Bis(cyclopentadienyl)ruthenium adsorbed on a full inhibitor layer of butylphosphonic acid (bound by BuPO3H2 → PC4H10O3* + ½ H2; 5.7 per nm²) on clean Ru(0001) (1.57 nm² supercell, gas pressure 10 Pa) was studied in transition-state theory on r2SCAN+rVV10 (remark: not checked against measurements; the reference layer relaxed to a lower form; with estimated vibrations), where its log10 of the equilibrium fractional coverage of the molecular (non-dissociated) precursor state at 250 °C, ignoring its reactions equals -6.7.
(ethylcyclopentadienyl)(pyrrolyl)ruthenium adsorbed on a full inhibitor layer of (dimethylamino)trimethylsilane (bound by SiMe3(NMe2) + H* → SiC3H9* + C2H7N; 0.7 per nm²) on methylated amorphous SiO2 with 2.8 × 10¹⁴ Si-CH3/cm² and 1.4 × 10¹⁴ OH/cm² (SiOCH model) (1.45 nm² supercell, gas pressure 10 Pa) was studied in transition-state theory on ωB97M-V//r2SCAN+rVV10 (remark: not checked against measurements; one patch of a glass that a learned potential made; the slab may have a lower form; with estimated vibrations), where its log10 of the equilibrium fractional coverage of the molecular (non-dissociated) precursor state at 250 °C, ignoring its reactions equals -7.4.
Within transition-state theory on rev-vdW-DF2//r2SCAN+rVV10, tetrakis(dimethylamido)hafnium adsorbed on a full inhibitor layer of 1,3-diisopropylimidazol-2-ylidene (bound by IiPr → C9H15N2* + ½ H2; 1.3 per nm²) on bare W(110) (1.48 nm² cell, gas at 10 Pa) (remark: not checked against measurements; the reference layer relaxed to a lower form; with estimated vibrations) is found to have a log10 of the equilibrium fractional coverage of the molecular (non-dissociated) precursor state at 250 °C, ignoring its reactions of -7.2.
Tetrakis(ethylmethylamido)hafnium adsorbed on a full inhibitor layer of butanal (bound by butanal → C4H8O*; 0.9 per nm²) on amorphous Si3N4 with 4.3 NH2 and 4.3 NH per nm² (1.16 nm² cell, gas at 10 Pa) was studied in transition-state theory on rev-vdW-DF2//r2SCAN+rVV10 (remark: not checked against measurements; crowded by its periodic images; one patch of a glass that a learned potential made; the slab has a lower form; with estimated vibrations), where its log10 of the equilibrium fractional coverage of the molecular (non-dissociated) precursor state at 250 °C, ignoring its reactions equals -6.1.